Simulation summary

compound & system & functional & remark & result \\
\hline
H diffusion along the coincidence interface of Ru(0001) with Ta-terminated WC-type TaN(0001) & 16:13 surface unit cells, twist angle 13.9°, in-plane strain in TaN of 2.2% and 2.2% & RPBE & the same calculation in r2SCAN missed its lab check; an idealized interface & Em of interstitial H along [2-1-10] 0.79 eV; Em of interstitial H along [01-10] 0.79 eV \\
diffusion of H along the Rh(111)–TaN(0001) coincidence boundary, with Ta-terminated WC-type TaN & 16:13 surface unit cells, twist angle 13.9°, in-plane strain in TaN of 1.5% and 1.5% & DFT-PBEsol & the same calculation in r2SCAN missed its lab check; an idealized interface & Em of interstitial H along [-101] 0.64 eV; Em of interstitial H along [1-21] 0.64 eV \\
diffusion of hydrogen in bulk tungsten & - & DFT (r2SCAN) & this method missed its lab check & migration energy of the H interstitial 0.22 eV \\